Simulation summary

r2SCAN+rVV10//rev-vdW-DF2 predicts that the surface reaction CH3OH(ads) → CH2OH(ads) + H(ads) on Cp-covered Ir(111) (1.9 Cp nm⁻²) (1.61 nm² cell) (remark: not checked against measurements; the layer has a lower arrangement that the search missed) has a reaction energy (each species adsorbed separately) of -0.42 eV.

r2SCAN+rVV10//rev-vdW-DF2 gives the reaction CHCCHO* + O* → CHCCO* + OH* on the Rh(100) surface (remark: not checked against measurements) a reaction energy (each species adsorbed separately) of 0.05 eV.

optB88-vdW//rev-vdW-DF2 predicts that the reaction AlH* → Al* + H* on Al/Cu-terminated θ-CuAl2(101) (remark: this method puts whole depositions too far uphill) has a reaction energy (each species adsorbed separately) of -0.25 eV.

r2SCAN+rVV10//rev-vdW-DF2 predicts that the reaction CH3OH* → CH3* + OH* on Mo(321) precovered with 1.2 PhEt per nm² (1.67 nm² cell, PhEt: ethylbenzene) (remark: not checked against measurements) has a reaction energy (each species adsorbed separately) of -2.66 eV.